Task: estimate the r²SCAN result for K4U3O8(AsO4)2 [P2_1/c].
Answer: Bader partial charge averaged over K sites 0.89 e, Bader partial charge averaged over U sites 3.06 e, Bader partial charge averaged over As sites 2.81 e and Bader partial charge averaged over O sites -1.15 e

Q: What does HSE06 give for BiCuSe3 [C2/m]?
A: The bandgap calculated with spin–orbit coupling (SOC) is 0.00 eV.

Q: What does r²SCAN give for Sc8PTe4S3 [R-3m]?
A: The P-site V_zz is -0.19 ×10²¹ V/m², the P quadrupolar asymmetry parameter η_Q is 0.00, the S-site V_zz is -1.10 ×10²¹ V/m², the S quadrupolar asymmetry parameter η_Q is 0.54, the unsigned quadrupole coupling constant (QCC) of S is 1.84 MHz and the highest S NQR frequency is 0.962 MHz.

Q: What does r²SCAN give for Na6GaP3 [P-1]?
A: The bulk modulus B is 28 GPa.

Q: What does r²SCAN give for BaCu2Sb2 [I4/mmm]?
A: The V/N is 23.8 Å3/atom.

Q: What does r2SCAN+rVV10 shifted to the HSE06 gap give for C20H17NO8S2 [P1]?
A: The E_onset (direct absorption, α = 1/μm) is 3.71 eV, the theoretical absorption onset relative to the band gap is 0.06 eV, the E_onset (direct absorption, α = 10/μm) is 3.80 eV, the coefficient of direct absorption for 589 nm light is 0.00 per μm and the ideal solar cell efficiency for a 0.5 μm thick absorber with direct absorption only is 0.5 %.

Task: estimate the r2SCAN+U result for Ag2CuMnO4 [P2/m].
Answer: shear modulus G 35.9 GPa, modulus of elasticity 99.2 GPa, lateral contraction ratio ν 0.38, mass density 6.90 g/cm3, K 125 GPa and A_U 8.0

Task: estimate the r²SCAN result for MnAu8In2 [C2/m].
Answer: Bader partial charge averaged over Mn sites 1.01 e, Bader partial charge averaged over Au sites -0.34 e and Bader partial charge averaged over In sites 0.87 e

Q: What does r2SCAN+rVV10 shifted to the HSE06 gap give for YScBr3 [C2/m]?
A: The RI at 589 nm (along b) is 2.08, the index of refraction at 589 nm almost perpendicular to the ab-plane is 1.91 and the index of refraction at 589 nm along a principal axis tilted 7° from a is 2.07.

Task: estimate the r²SCAN result for Ca2Ir2GeSi [P4mm].
Answer: number of electrons in occupied 3p states per Si atom 3.2 and barycentre of the filled part of the Si 3p band referenced to the Fermi energy -3.72 eV

Q: What does r2SCAN+U give for Mn3Ti3Sn2O16 [Cm]?
A: The Bader partial charge averaged over Mn sites is 2.00 e, the Bader partial charge averaged over Ti sites is 2.38 e, the Bader partial charge averaged over Sn sites is 2.60 e and the Bader partial charge averaged over O sites is -1.15 e.

Task: estimate the r2SCAN+U result for Ag2FeO4 [Fddd].
Answer: density of electronic states at ε_F 0.21 per eV per atom

Q: What does r2SCAN+rVV10 give for ScPaI6 [C2/m]?
A: The theoretical band gap is 0.42 eV.

Task: estimate the r²SCAN result for SrRh3B2 [P6/mmm].
Answer: Sr-site V_zz 18.1 ×10²¹ V/m², Sr quadrupolar asymmetry parameter η_Q 0.00, unsigned quadrupole coupling constant (QCC) of Sr 134 MHz, highest Sr NQR frequency 22.3 MHz, Rh-site V_zz -1.84 ×10²¹ V/m² and Rh quadrupolar asymmetry parameter η_Q 0.50

Task: estimate the r²SCAN result for BaCrO4 (barium chromate) [I4_1/a].
Answer: enthalpy of formation -2.56 eV per atom
Experiment gives BaCrO4 (Pnma) a formation enthalpy of -1428 kJ/mol (298 K).

Task: estimate the r²SCAN result for AgPd5Se8 [F-43m].
Answer: shear modulus G 16.3 GPa, modulus of elasticity 46.0 GPa, lateral contraction ratio ν 0.41, mass density 7.00 g/cm3, K 86.3 GPa and A_U 0.66

Q: What does r²SCAN give for CaPt4In6 [P-6m2]?
A: The number of electrons in occupied 5d states per Pt atom is 9.1, the barycentre of the filled part of the Pt 5d band referenced to the Fermi energy is -3.41 eV, the number of electrons in occupied 5s states per In atom is 1.1, the barycentre of the filled part of the In 5s band referenced to the Fermi energy is -5.94 eV, the number of electrons in occupied 5p states per In atom is 2.1 and the barycentre of the filled part of the In 5p band referenced to the Fermi energy is -3.73 eV.

Q: What does r2SCAN+rVV10 give for P4N4F8 [P2_1/c]?
A: The ΔE(VB1–VB2) is 0.00 eV.

Task: estimate the r2SCAN+rVV10 result for In7SnBi5 [Cm].
Answer: maximum ρλ over the transport axes 28.6 ×10⁻¹⁶ Ω m²

Task: estimate the r²SCAN result for Sr3Ir2Zn4 [C2/m].
Answer: unscreened Drude plasma frequency ħω_p 3.19 eV, minimum Drude plasma frequency over polarization directions 2.56 eV, lowest plasmon frequency 11.59 eV, localized surface plasmon resonance quality factor −ε_1/ε_2 at 633 nm 0.23, solar absorptivity of the opaque material 43 % and light transmittance τ_v of a 10 nm layer 30 %

Task: estimate the r2SCAN+U result for Fr3CoF7 [Pbam].
Answer: Curie temperature (Tc) 0.090 K, mean-field ordering temperature 0.29 K and Θ_CW 0.28 K

Q: What does r²SCAN give for ZrMnZn11 [C2/m]?
A: The unsigned quadrupole coupling constant (QCC) of Mn is 20.3 MHz and the highest Mn NQR frequency is 5.59 MHz.

Q: What does r2SCAN+rVV10 give for C14H9F3N3 [P-1]?
A: The Bader partial charge averaged over C sites is 0.29 e, the Bader partial charge averaged over H sites is 0.08 e, the Bader partial charge averaged over N sites is -0.93 e and the Bader partial charge averaged over F sites is -0.68 e.

Task: estimate the r2SCAN+rVV10 result for C24H30Cl4N4O2 [P-1].
Answer: effective electron mass at 8° to the b* axis 20 m_e